Compound	System	Functional	Remark	IR intensity per cell with the field normal to the surface [km/mol]
amorphous SiO2 with 4.1 OH per nm²	band of the antisymmetric C-H stretch of CH2 bonded to two C (mixed with the antisymmetric C-H stretch of CH2 bonded to C and Si; antisymmetric C-H stretch of CH3 bonded to C; one mode per cell) at the reacting site after the step O-H* + O-Si(nPr)Cl2* → (O)2Si(nPr)Cl* + HCl (earlier: Si(nPr)Cl3 binds at O-H and loses Cl as HCl), 1.5 nm² cell	PBEsol	not checked against measurements; one small patch, and a learned potential made the glass; the product may have lower forms	0.1